Calculated properties

| compound | system | theory | remark | d$_{min}$(H-Hf) at the H solute [Å] | d$_{min}$(H-O) at the H solute [Å] | net atomic charge of the H solute (Bader) [e] | volume of the Voronoi polyhedron around the H solute [Å3] |
|---|---|---|---|---|---|---|---|
| interstitial H at the (110) twin boundary in monoclinic HfO2 | most stable site, charge -1, one solute atom per 1.15 nm² | r2SCAN | no finite-size charge correction | 2.07 | 2.16 | -0.57 | 9.0 |